Q: What does r2SCAN on HSE06 geometries give for W_Hf–Y_Hf in baddeleyite-type hafnium oxide (charge 0, spin 1/2, about C1 symmetry, nucleus: W with 7 O at 1.92 to 2.22 Å, part of the defect and with the most spin) (remark: transition-metal guests' couplings missed their lab check; the orbital term is left out, and may be large; the isotropic part lacks core polarization; in a test radical the isotropic part was over 25% off the all-electron value)?
A: The dipolar hyperfine constant T(¹⁸³W) (A∥ = A_iso + 2T) is 33.6 MHz.

Task: estimate the r²SCAN result for an O atom (bonded to 2 In, 1 Ga and 1 Zn; 3.79 Å from the defect) at an O vacancy with one H 2.0 Å away (charge -1; as H on metal; the missing O was bonded to 3 In and 1 Ga; the metals nearest to the vacant site are Ga at 1.8 Å, In at 1.8 Å, In at 2.2 Å, In at 2.4 Å and Ga at 3.8 Å) in amorphous 3:2:1 indium-gallium-zinc oxide (remark: not checked against measurements; a learned potential made the glass; it may ionize in a larger cell; metals trap two of the electrons, and in HSE06 such forms are almost never as stable as charge +1; without the cell's charged background, about 0.2 eV higher per unit of positive charge; with the core hole its sign may differ).
Answer: initial-state ΔBE(O 1s) vs. the O mean in the defect-free film 0.17 eV and initial-state O 1s core-level binding energy shift relative to the same atom in the defect-free structure -0.22 eV

Q: What does rev-vdW-DF2 give for the surface reaction HCOOH(ads) → HCO(ads) + OH(ads) on CO-covered Ru(10-15) (8.9 CO per nm²) (1.35 nm² cell) (remark: the barrier may be too high, as the path starts above the reactants' lowest state; the layer rearranges into a higher form than its reference, and a lower one may exist; the search may have missed a lower arrangement of the layer)?
A: The carbon-oxygen distance in the activated complex (bond being broken) is 1.63 Å, the imaginary frequency of the transition state (magnitude, rigid slab) is 112 cm^-1, the Q_ads^TS (Bader, net) is -0.59 e and the ZPE difference between transition state and initial state is -0.08 eV.

Task: estimate the LC-ωPBE-D3(BJ)/SMD//B3LYP-D4 result for the acid-hydrolytic rupture of the Si–N linkage of SiF3-N(SiH3)2 (a molecular model of silicon nitride) by H3O⁺ in aqueous media (6 further explicit waters, etchant at 1 mol/L, associative path) (remark: this method missed its lab check; probably too high, as the hydronium must stay beside the bond).
Answer: Gibbs free energy of association of the separated reactants into the reactant complex at 25 °C 34.8 kJ mol⁻¹, activation free energy from the separated reactants to the first transition state (Si–O bond formation) at 25 °C 41.1 kJ mol⁻¹, Gibbs free energy of the first intermediate (adduct) relative to the separated reactants at 25 °C 23.0 kJ mol⁻¹, Gibbs energy ΔG of the 2nd intermediate (addition complex) relative to the infinitely separated reactants at 25 °C 25.9 kJ mol⁻¹, ΔG(separated reactants → H-transfer TS3) at 25 °C 29.7 kJ mol⁻¹ and Gibbs energy of the third reaction intermediate (adduct) minus the summed Gibbs energies of the individual reactants at 25 °C 9.9 kJ mol⁻¹

Task: estimate the r2SCAN on HSE06 geometries result for Ga on Al's site next to Zr on Al's site in α-Al2O3 (R-3c) (charge 0, spin 1/2, about C1 symmetry, nucleus: Al with 6 O at 1.82 to 1.98 Å, 3.64 Å from the atom with the most spin) (remark: this charge is never the stable one).
Answer: ²⁷Al CQ -3.19 MHz and Voronoi spin population of the atom 0.004 electrons

Q: What does CCSD(T) with measured sublimation enthalpies give for the reaction WH2Cp2(g) + 5 N2H4(g) → W(s) + 10 HCN(g) + 11 H2(g)?
A: The enthalpy of reaction at 298 K is 5.73 eV.

Q: What does HSE06 give for Sr on Zr's site next to a vacancy of O in monoclinic ZrO2 (P21/c) (charge +1, spin 1/2, on the O site with 3 Zr at a mean 2.09 Å, about C1 symmetry, nucleus: O with 4 Zr at 2.17 to 2.27 Å, 2.82 Å from the atom with the most spin) (remark: this charge is never the stable one)?
A: The l = 1 component of the spin population in the atom's PAW sphere is 0.017 electrons.

Q: What does transition-state theory on rev-vdW-DF2//r2SCAN+rVV10 give for the reaction NH2* + H2O2 → OOH* + NH3 (surface group's replacement) on amorphous Si3N4 with 4.3 NH2 and 4.3 NH per nm² (1.16 nm² cell) (remark: not checked against measurements; its edge-sharing tetrahedra may be unusually reactive; one patch of a glass that a learned potential made)?
A: The log10 of the gas-surface reaction rate per available site (s⁻¹) at a reactant partial pressure of 1 Torr and 200 °C is -1.2, the log10 of the gas-surface reaction rate per available site (s⁻¹) at a reactant partial pressure of 1 Torr and 300 °C is -1.0, the log10 of the gas-surface reaction rate per available site (s⁻¹) at a reactant partial pressure of 1 Torr and 400 °C is -0.8, the log_10 k(100 °C) for barrier crossing by the adsorbed reactant (k in s⁻¹) is -2.3, the log_10 k(200 °C) for barrier crossing by the adsorbed reactant (k in s⁻¹) is 0.7 and the log_10 k(300 °C) for barrier crossing by the adsorbed reactant (k in s⁻¹) is 2.6.

Task: estimate the HSE06 on r2SCAN+rVV10 geometries result for Eu-doped m-Hf0.5Zr0.5O2 (P21/c), 18.8 cat% Eu, with 4.69% compensating O vacancies (stress-free, one quasi-random Hf13Zr13Eu6O61 cell) (remark: not checked against measurements; the polar phase is strongly distorted; a more distorted form of the stress-free polar phase is lower).
Answer: E − E_Pca2_1 -31.9 meV per formula unit

Task: estimate the PBE0-D3(BJ) on r2SCAN+rVV10 geometries result for the reaction B-N + HCl → B-Cl + H-N of one molecule with one B-N bond in a-BN (sp²) (at one 1.45 Å bond picked for a low transition state, with the attacked B bonded to 3 N, and the leaving N to 3 B at angles of 112° and 115° to the bond) (remark: not checked against measurements; the glass is a bond-switching model).
Answer: energy of the pre-reaction complex relative to the gas-phase molecule and the bare glass -0.41 eV

Task: estimate the ωB97X-D3(BJ) result for the entrance-channel complex of the gas-phase Ta(NH2)Br4 + NH3 → Ta(NH2)2Br3 + HBr protolysis (singlet).
Answer: Ta–Br distance (bond broken in the reaction) 2.51 Å, tantalum-bromine bond order from Mayer analysis for the bond that the reaction breaks 1.03, H–N distance (bond broken in the reaction) 1.02 Å, hydrogen-nitrogen bond order from Mayer analysis for the bond that the reaction breaks 0.95, Ta-N internuclear distance for the bond formed in going from reactants to products 2.36 Å and tantalum-nitrogen bond order from Mayer analysis for the bond that the reaction forms 0.43

Q: What does r2SCAN+rVV10//rev-vdW-DF2 give for the reaction Rh(cyclo[CCHCHCHCH])* → Rh* + cyclo[CCHCHCHCH]* on Si-terminated MnP-type RhSi(011) (axes b < a < c) precovered with 15.2 Si per nm² (1.58 nm² cell) (remark: the same calculation in rev-vdW-DF2 missed its lab check on clean surfaces' barriers; the saddle has no imaginary mode on a rigid slab; the surface itself rearranges)?
A: The reverse activation barrier from the separately adsorbed products is 0.99 eV and the TS energy shift, covered minus clean surface, gas-referenced is -1.40 eV.

Q: What does DLPNO-CCSD(T)/CBS//B3LYP-D4 plus ωB97M-V/SMD solvation give for oxidation of Si(SiH3)(OH)2-H at its Si-H bond by H2O2 with F⁻ ions in aqueous solution (cluster model of Si) (3 further explicit waters, etchant at 1 mol/L, its parts already together, multistep oxidation) (remark: this method missed its lab check)?
A: The Δ‡G at 25 °C (greatest increase from the reactants or any preceding local minimum) is 92.3 kJ mol⁻¹ and the log10(k_Eyring/s⁻¹) per bond at 25 °C with 1 mol/L pre-associated etchant is -3.4.

Task: estimate the HSE06 result for Ni_Ti in antiferrodistortive strontium titanate (charge -2, spin 1, about C4h symmetry, nucleus: Ni with 6 O at 2.04 Å, part of the defect and with the most spin) (remark: not checked against measurements; some of the distortion may be the host's own).
Answer: NQCC of ⁶¹Ni -0.02 MHz

Task: estimate the r2SCAN on HSE06 geometries result for Ga_Mg–Ga_Mg in rock-salt magnesium oxide (charge +1, spin 1/2, about C2v symmetry, nucleus: Ga with 6 O at 2.03 to 2.04 Å, part of the defect, 3.07 Å from the atom with the most spin) (remark: this charge is never the stable one; the isotropic part lacks core polarization; in a test radical the isotropic part was over 25% off the all-electron value).
Answer: isotropic hf interaction constant a of ⁶⁹Ga 169 MHz and ⁶⁹Ga anisotropic hyperfine parameter b (A∥ = a + 2b) -0.10 MHz

Q: What does PBEsol + non-self-consistent spin-orbit coupling on rescaled r2SCAN geometries give for a freestanding 1.22-nm-thick (100)-oriented thin film of AlPt (P213) (10 atomic layers, both faces Al/Pt-terminated and cut 0.92 Å above the next Al/Pt layer, with 4.2 O atoms/nm² adsorbed in an ordered layer on the top face, 300 K, current along the more conductive in-plane <100> axis) (remark: not checked against measurements)?
A: The ballistic-limit G/W is 3.66 G₀/nm, the area-normalized ballistic conductance is 0.233 ×10¹⁵ S/m², the bulk-normalized ballistic conductance per area is 1.18, the σ/σ_bulk in the constant relaxation time approximation with τ = τ_bulk is 0.841 and the ballistic conductance ratio G/G_clean (same crystallographic direction) is 0.786.